crystal & system & theory & remark & removal energy (at the easiest site found, with any ligands taken from the surface) [eV] \\
\hline
initially bare Ge(100), with buckled dimers (p(2×2)), after adsorbing 12.5 I per nm² & removal of one surface atom as GeI4(g), 1.28 nm² cell & RPBE//r²SCAN+rVV10 & not checked against measurements; a lower structure may exist; a rebuilt layer, which a real surface needn't reach; an upper bound & -0.35 \\
silicon (111) surface, initially bare with a (2×2) adatom and rest-atom structure, with 7.8 × 10¹⁴ I atoms/cm² adsorbed & removal of one surface atom as SiI4(g), 1.53 nm² cell & HSE06//r²SCAN+rVV10 & not checked against measurements; a rebuilt layer, which a real surface needn't reach; an upper bound & 1.81 \\
GaN(0001), with three F for every four top Ga atoms, after adsorbing 5.7 HF per nm² & removal of one surface atom as GaF3(g), 1.05 nm² cell & RPBE//r²SCAN+rVV10 & not checked against measurements; a rebuilt layer, which a real surface needn't reach; an upper bound; the polar slab has an unscreened field & 1.53 \\